Calculated properties

r²SCAN+rVV10//rev-vdW-DF2 run on CO* dissociation to C* and O* on Mo(321) at a precoverage of 9.0 CO nm⁻², 1.11 nm² surface supercell (remark: the same calculation in rev-vdW-DF2 missed its lab check on clean surfaces' barriers; the layer has a lower arrangement that the search missed; the surface itself rearranges; counts from the reactant's rearranged layer; the search may have missed a lower arrangement of the layer; no saddle was found on the path) finished: energy of the proposed path's top less that on the clean surface, both relative to the gas = 0.57 eV